Calculated properties

Sr₄BiNTe (P4/nmm), temperature: 600, bands: hse06, carriers: holes, doping: 19; r2SCAN's bands fitted to HSE06's (with spin-orbit coupling); E_g used (HSE06+SOC): 1.03 eV
(102)-oriented Ni₃CuBe₂ surface (P4/mmm), ISPIN = 1; r2SCAN+rVV10; surface energy per unit area: 2.80 J/m²
Sc6Se5S (C2/m); r2SCAN; mean absorption cross section per unit volume of a small sphere in water at wavelengths from 400 to 700 nm: 30.4 μm² per μm³
Sc4Ir2In5 (Pbam); r2SCAN; crystal density: 8.27 g/cm^3; formation energy with respect to competing phases: 23 meV atom⁻¹; cohesive energy (E_coh): 4.51 eV atom⁻¹; DOS at the Fermi level: 0.49 per eV per atom
(113)-oriented Co₃Pt₈ surface (C2/m); r2SCAN; surface energy per unit area: 1.74 J/m²
Sr₂GdIrO₆ (C2/m); r2SCAN; magnetization M: 0.50 μB/atom
TiNbC₂ (R3̄m); isotropic Eliashberg theory in r2SCAN; T_c (iso. Eliashberg, r2SCAN, incl. any SOC correction): 5.0 K
Mg₂HgO₃ (P3̄m1); HSE06; calculated band-gap energy: 2.02 eV
cubic AlN (F4̄3m); Boltzmann equation in r2SCAN; proportion of κ_L due to wave-like phonon tunnelling at 300 K (Boltzmann equation, r2SCAN): 1.00 %; max/min LTC anisotropy at 300 K (DFT-r2SCAN + BTE): 1.00; minimum principal component of κ_ph(300 K) from the BTE at the r²SCAN level: 312.83 W/(m K); mean ratio of phonon line width to phonon frequency at 300 K (DFT-BTE, r2SCAN): 0.20 %; r2SCAN direction-averaged lattice thermal conductivity κ_L at 300 K: 313.0 W/(m K); vs expt.: AlN (P63mc): thermal conductivity 250 W/(m K) (ceramic)
Y4Pd2InGe4 (C2/m), (11-2) surface; r2SCAN; work function φ: 3.87 eV
ordered ZnSnSb₁.₅P₀.₅ (C2); Boltzmann equation in r2SCAN; proportion of κ_L due to wave-like phonon tunnelling at 300 K (Boltzmann equation, r2SCAN): 0.55 %; max/min LTC anisotropy at 300 K (DFT-r2SCAN + BTE): 1.08; minimum principal component of κ_ph(300 K) from the BTE at the r²SCAN level: 9.98 W/(m K); mean ratio of phonon line width to phonon frequency at 300 K (DFT-BTE, r2SCAN): 0.74 %; r2SCAN direction-averaged lattice thermal conductivity κ_L at 300 K: 10.4 W/(m K)
rock-salt MgO; r2SCAN; crystal density: 3.60 g/cm^3; formation energy with respect to competing phases: -1570 meV atom⁻¹; cohesive energy (E_coh): 5.25 eV atom⁻¹; vs expt.: density 3.56 g/cm³ (periclase), cohesive energy 238.9 kcal/mol, or 5.18 eV per atom (enthalpy of atomisation at 298 K)
Sr₅Bi₂O₂ (P4/mmm); phonons at Γ and the response to a field (r2SCAN); static dielectric constant used in AMSET: 19.4; effective energy of the polar optical phonons: 24 meV
NiGeO₂ (P1); HSE06 (remark: without scattering by spins); BTE-calculated a-axis lattice thermal conductivity κ_L at T = 300 K at the HSE06 level: 3.33 W/(m K); κ_L along b at 300 K (BTE, HSE06): 5.05 W/(m K); c-axis lattice thermal conductivity at 300 K from the Boltzmann transport equation with HSE06: 3.57 W/(m K); average lattice thermal conductivity without isotope scattering at 300 K from the Boltzmann transport equation using HSE06: 3.94 W/(m K); maximum directional lattice thermal conductivity κ_lat at T = 300 K with the HSE06 hybrid functional: 5.78 W/(m K)
2H-NbSe₂; Meep, on r2SCAN; polarization extinction ratio (PER) of the wire grid at 365 nm: 18.3 dB; pass-axis transmittance of the wire grid at 365 nm: 72 %
(111)-oriented Cs₂HgAlBr₆ surface (Fm3̄m); r2SCAN+rVV10; surface energy per unit area: 0.16 J/m²